1. Pd6Sn2Si (P-62m), (10-10) surface, 18.0 Å film: r²SCAN workfunction 4.58 eV
2. KNbO3 (Amm2), S substituting for O (5-fold site), 4.17% S: r2SCAN+rVV10 (remark: doubtful: the cells may differ in a second way, such as a distortion that only some of them made, so their differences needn't come from the stated change) computed widest gap in the density of states around EF 2.045 eV, computed highest occupied to lowest unoccupied eigenvalue gap 2.045 eV
3. (101)-oriented Cu2BeI4 surface (No. 121), 15.8-Å-thick slab: SevenNet-0 (machine-learned potential) surface energy γ 0.06 J/m2
4. (110)-oriented FeHfB4 surface (No. 65), 11.1-Å-thick slab: MACE-MPA-0 (machine-learned potential) surface energy γ 2.86 J/m2
5. V2Ti2O7 (C2/m): r²SCAN max. atomic spin moment ms 1.628 μB
6. (110)-oriented SnMgN2 surface (No. 122), 3.4-Å-thick slab: MS1 electron affinity (EA) 3.95 eV
7. Fe5CoPt4 (Pmmm), (110) surface, 6.5 Å film: vdW-DF2 (remark: doubtful: it includes the strain energy of another functional's geometry) surface energy γ 1.27 J/m2
8. (100)-oriented MnInF3 surface (No. 12), 10.8-Å-thick slab: HSE (remark: not the ground state) ionization potential 5.87 eV
9. Pt3HfS3Se5 (No. 8), neutral Se vacancy (V(Se)) (site 2 of 5), 24-atom cell, μi = μi(pure element): PET-OMat-S (machine-learned potential) (remark: doubtful: it includes the strain energy of another functional's geometry) defect formation enthalpy ΔHf 1.29 eV
10. Mo2TiSi6 (No. 21): DFT-LDA density of states within about 0.4 eV of the Fermi energy 0.359 states/eV per atom
11. Au4Pd3 (No. 71), neutral Pd vacancy (V(Pd)) (next to 9 Au and 3 Pd), 35-atom supercell, Au-rich conditions: r²SCAN defect formation enthalpy ΔHf 0.64 eV
12. In3Ru, thin film exposing the (100) face, roughly 10 Å in thickness, outermost In sites occupied by Ga: GGA-PBEsol workfunction 4.33 eV
13. In4AlP4Sb (Cm), neutral In vacancy (site 1 of 4), 30-atom cell: DFT-LDA (remark: doubtful: the moment doesn't fit the electron count, so bands are partly filled on this k-mesh) total magnetic moment per cell 0.781 μB, max. atomic spin moment ms 0.229 μB
14. AlV8Nb3 (No. 156), neutral antisite Al on the Nb sublattice (Al(Nb)) (next to 4 Nb and 12 V), 36-atom cell, μi = μi(pure element): HSE (remark: doubtful: it includes the strain energy of another functional's geometry) defect formation enthalpy ΔHf 0.29 eV
15. InAuY (No. 157), neutral antisite In on the Y sublattice (In(Y)), 27-atom cell, μi = μi(pure element): HSE (remark: doubtful: it includes the strain energy of another functional's geometry) defect formation enthalpy ΔHf 2.05 eV
16. LaNb2Al4 (I4/mmm): PET-MAD-S 1.6 (machine-learned potential) bulk modulus B 96 GPa
17. (100)-oriented FeZr3 surface (No. 63), 4.9-Å-thick slab: HSEsol net magnetic moment μ 0.19 Bohr magnetons per atom
18. (11-20)-oriented InY2P surface (No. 166), 7.7-Å-thick slab: HISS computed band-gap energy 0.00 eV
19. Ru6V5Mg (No. 71): MACE-MPA-0 (machine-learned potential) (remark: without LO-TO splitting) highest optical phonon frequency at Γ 375 cm^-1
20. SbNbSe4 (No. 12): rev-vdW-DF2 atomic volume 25.8 Å³/atom
21. (110)-oriented Hf3SiN surface (No. 63), 9.6-Å-thick slab: r2SCAN+SOC (remark: doubtful: it includes the strain energy of another functional's geometry) surface energy γ 2.42 J/m2
22. Li4CuNBr2 (Immm): r2SCAN+D4 (remark: doubtful) directionally averaged hole effective mass (harmonic mean) 1.088 m_0
23. Rb2Se5 (No. 12): PET-OMat-S+D3(BJ) (machine-learned potential) lowest Γ-point phonon frequency excluding acoustic modes (imaginary reported as negative) 49.00 cm^-1
24. PdTiGe (No. 157), Mn substitutional on Ti (Mn(Ti)), 1 of 9 replaced: GGA-PBEsol density of states within about 0.4 eV of the Fermi energy 0.660 states/eV per atom, spin polarisation of the electronic states near the Fermi level 3.35 %, total magnetic moment per cell 3.02 μB, max. atomic spin moment ms 3.542 μB